When Co5Si (Pmmn, orthorhombic) is calculated with r2SCAN, the net magnetic moment μ is 1.4 μ_B/atom.
When Br6GeMnTl2 (R-3, rhombohedral) is calculated with r2SCAN+U+rVV10, the net magnetic moment μ is 0.0 μ_B/atom.